DFT results

amorphous InGaZnO4 quenched at 3 K/ps, Zn atom (neighbours O at 1.90, 1.90, 2.04 and 2.13 Å; nearest metal Ga at 2.91 Å), defect-free, quenched sample 5
functional: HSE06 ΔSCF on r2SCAN geometries
remark: not checked against measurements; a learned potential made the glass
core-level Zn 2p binding-energy shift (relative to its element's mean in the defect-free film): 0.09 eV